At the PET-OMAD-S (machine-learned potential) level, AlB4N5 in R3m shows a cell volume per atom of 7 Å³ per atom.

At the DFT (r2SCAN) level, LuCuAl intermetallic in P63mc (on the lattice of LuCuSn) shows a ρλ product along [001] of 7.578 10⁻¹⁶ Ω m².

At the GW (G₀W₀@r2SCAN) level, Ba5AsP7 in Cm shows a calculated energy band gap of 1.5 eV.

At the DD-r2SCANH level, ScInGa2N4 in I-4 shows a calculated direct gap Eg,dir of 3.477 eV.

According to DFT (PBEsol), SnSi3 in Pmmn (-1.5% biaxial strain in the (010) plane) has an E_strain of 5.474 meV per atom and a mean in-plane stress σ∥ (positive = tensile) of -2.463 GPa.

According to hybrid DFT (HSE06), the strontium magnesium titanium oxide SrMgTi2O6 in Fm-3m has a calculated energy band gap of 3.4 eV.

At the hybrid DFT (HSE06) level, HfMnPtRh intermetallic in F-43m shows a net spin moment of 1.4 μ_B/atom.

According to PET-OMat-S (machine-learned potential), the strontium carbide SrC6 in R-3m has a G_VRH of 125.3 GPa, a Hill Young's modulus EH of 299.2 GPa, an elastic constant C11 of 604.1 GPa, an elastic constant C12 of 122.1 GPa, an elastic constant C13 of 24.74 GPa and an elastic constant C33 of 184.3 GPa.

At the PET-OMat-S (machine-learned potential) level, Mg4Pt3AuAlGa in P1 shows a G_VRH of 33.52 GPa, a Hill Young's modulus EH of 89.66 GPa, a highest zone-center phonon frequency of the computed cell of 388.8 cm⁻¹, an E_mix (ref. Mg4Pt3AuGa2 and Mg4Pt3AuAl2, both C2) of -0.871 meV per atom, a νH of 0.338 and a longitudinal sound speed in the polycrystalline material of 3.910 km s⁻¹.

According to hybrid DFT (HSE06), WTaCu2 intermetallic in P-6m2 has a ΔHf of 0.5 eV per atom.

According to DFT (PBEsol), NaK2Rb2F5 in C2/m has a wavenumber of the lowest-lying optical phonon at the Brillouin zone centre (negative if imaginary) of 62.82 cm⁻¹, an average high-frequency dielectric constant of 2.079 and a direction-averaged n(0) of 1.442.

According to hybrid DFT (HSE06), VFeF6 in R-3 has an elastic constant C44 of 49.29 GPa, a largest local magnetic moment (spin contribution) of 4.279 μ_B, a νH of 0.000, a longitudinal sound speed in the polycrystalline material of 4.630 km s⁻¹, a transverse acoustic velocity vT in polycrystalline form of 3.274 km s⁻¹ and a Debye temperature derived from elastic moduli of 444.5 K.

According to DD-r2SCANH, the lithium silver fluoride Li2AgF3 in Immm has a calculated direct gap Eg,dir of 7.030 eV.

According to M08-SO, the cesium potassium sulfide CsKS in P42/mmc has a calculated direct gap Eg,dir of 3.865 eV.

According to rSCAN, MgGa2GeN4 in Pm has a cell volume per atom of 12 Å³ per atom.

According to BEEF-vdW, SnGe5N8 in F-43m (+0.8% biaxial strain in the (001) plane) has a calculated energy band gap of 1.2 eV.

At the hybrid DFT (HSE06) level, NiSi2 in Fm-3m shows a N(E) within ~0.2 eV of EF of 0.236 states/eV per atom and an average band velocity magnitude at EF of 7.666 10⁵ m/s.

According to hybrid DFT (HSE06), Cd3Sn intermetallic in Pm-3m has a ΔHf of 0.1 eV per atom.

According to PET-MAD-S 1.6 (machine-learned potential), CdN6 in C2 has a cell volume per atom of 14 Å³ per atom.

According to DFT (PBEsol), the titanium zinc indium oxide Ti4ZnInO2 in P-6m2 (+2.4% biaxial strain in the (10-10) plane) has a N(E) within ~0.2 eV of EF of 0.666 states/eV per atom, an E_strain of 12.01 meV per atom and a mean in-plane stress σ∥ (positive = tensile) of 5.972 GPa.

At the DFT (r2SCAN) level, CaAlPO in P63mc shows an effective mass of electrons of 0.35 m_e.

At the mBJ level, the scandium silver chromium oxide ScAgCr2O8 in I-4m2 shows an effective mass of electrons of 1.88 m_e.

According to hybrid DFT (HSE06), Sc2PdAu intermetallic in Fm-3m has a cell volume per atom of 19 Å³ per atom.

According to HSE12, Mg3N2 in P63/mmc (-2.25% biaxial strain in the (0001) plane) has a calculated direct gap Eg,dir of 3.039 eV, an E_strain of 12.65 meV per atom and a mean in-plane stress σ∥ (positive = tensile) of -7.617 GPa. Experiment gives unstrained Mg3N2 (anti-bixbyite, Ia-3) a band gap of 2.8 eV.

According to DFT (PBEsol), Ge2Si3 in R3m has a cell volume per atom of 21 Å³ per atom.

At the HLE16 level, NaBrF2 in P63/mmc (at 12 GPa) shows a calculated energy band gap of 1.8 eV.

According to DFT (r2SCAN), MnFe2Ni intermetallic in R-3m has a N(E) within ~0.2 eV of EF of 0.771 states/eV per atom, an average band velocity magnitude at EF of 3.276 10⁵ m/s, a spin polarization ratio near the Fermi energy of -57.58 % and a largest local magnetic moment (spin contribution) of 3.457 μ_B.

At the HSE06+D3(BJ) level, TaS2 (tantalum disulphide) in R-3m (-2.4% biaxial strain in the (0001) plane) shows a wavenumber of the lowest-lying optical phonon at the Brillouin zone centre (negative if imaginary) of 248.5 cm⁻¹.

According to DFT (r2SCAN), LiScRhSb in F-43m has a calculated direct gap Eg,dir of 1.323 eV.

According to WC, BaSrAgBi intermetallic in F-43m has a ΔHf of -0.7 eV per atom.

At the DFT (PBEsol) level, Cd4S3Te in R3m shows a cell volume per atom of 27 Å³ per atom.

At the hybrid DFT (HSE06) level, the copper zirconium sulfide Cu2ZrS3 in C2/m shows a calculated energy band gap of 1.5 eV.